Calculated properties

compound; space group; system; functional; remark; relaxation energy in charge state +1, from the equilibrium geometry of charge state 0 [eV]; Huang–Rhys factor S for relaxation in charge state +1 from the geometry of charge state 0; effective harmonic phonon energy of the q = +1 potential energy curve in the +1/0 configuration coordinate diagram [meV]; relaxation energy in charge state 0, from the equilibrium geometry of charge state +1 [eV]; Huang–Rhys factor S for relaxation in charge state 0 from the geometry of charge state +1; effective harmonic phonon energy of the q = 0 potential energy curve in the +1/0 configuration coordinate diagram [meV]
monoclinic HfO2; -; Ni atom occupying a Hf lattice site (Ni_Hf), spin magnetic moments of 1 and 2 μB in charge states +1 and 0, respectively; DFT-HSE06; "the same atoms are lower as another defect; the spin is unsure; such values missed their lab check"; 0.97; 20; 42; 1.20; 27; 39
β-Si3N4; P63/m; interstitial N, net spin 0 μB at charge +1 and 1 μB at charge 0; HISS; such values missed their lab check; 1.14; 13; 84; 1.22; 13; 87